Calculated properties

Ti4CP2N in P-3m1, trigonal, S_P center, sublattice concentration 1/8 | mBEEF (remark: doubtful: it includes the strain energy of another functional's geometry) | substitution energy E_sub -0.9 eV